Calculations on tetragonal (P42/nmc) ZrO2 with Lu on 6.25% of the cation sites and compensating vacancies on 1.56% of the O sites (clamped to the polar phase's (111) plane at -2% biaxial strain, in its own lowest orientation, one quasi-random Zr30Lu2O63 cell) with r2SCAN meta-GGA (remark: the same calculation in r2SCAN+rVV10 missed its lab check; the tetragonal cell is distorted, and is tetragonal only on average) yield a mean static dielectric constant at fixed strain of 41.4, an out-of-plane static permittivity at fixed strain, fourfold axis about 55° from the film normal of 51.8, a smallest principal value of ε_r^S (static) of 19.8, a median principal value of the static relative permittivity tensor, constant strain of 38.0 and an ε_max^S (static, largest principal value) of 66.5.